Q: What does evGW@r2SCAN give for Ga3AlSbAs3 (space group Pmm2, #25)?
A: The calculated band gap is 1.4 eV.